compound; system; method; remark; stretched C-H bond length in the TS geometry (bond breaking) [Å]; rigid-slab imaginary frequency at the first-order saddle point, given as a positive number [1/cm]; Q_ads^TS (Bader, net) [e]; ΔZPE‡ (forward) [eV]
reaction Rh(acac)3* → Rh(CH3C(O)CHC(CH2)O)(acac)2* + H* on Rh(111) precovered with 5.1 O per nm²; 1.57 nm² cell, acac: acetylacetonate; rev-vdW-DF2; -; 1.42; 711; -0.34; -0.14
the reaction CH3CH2CHC* → CH3CHCHC* + H* on Ru(0001); -; rev-vdW-DF2; -; 1.65; 904; -0.61; -0.16
HCOOH* → COOH* + H* on ethylbenzene-precovered Mo(110) (1.7 molecules/nm²); 1.75 nm² cell, PhEt: ethylbenzene; rev-vdW-DF2; "the barrier may be too high, as the path starts above the reactants' lowest state; the search may have missed a lower arrangement of the layer"; 1.43; 549; -0.98; -0.12
reaction Ir(EtCp)(cod)* → Ir(cyclo[CCH2CH2CHCHCH2CH2CH])(EtCp)* + H* on Ir(111); cod: 1,5-cyclooctadiene; rev-vdW-DF2; -; 1.68; 832; 0.23; -0.23